DFT results

Fe2Ga5 [P4/mbm]
functional: r²SCAN
largest atomic magnetic moment: 2.52 μB
μ$_{0M}$: 0.00 T
abs(P(E$_{F}$)): 0.0 %
ferromagnetic stabilization energy relative to the lowest competing magnetic order: -27 meV per magnetic atom

monoclinic NaYBr$_{4}$ [P2/m]
functional: GGA-PBE
modulus of rigidity: 2.3 GPa
E: 6 GPa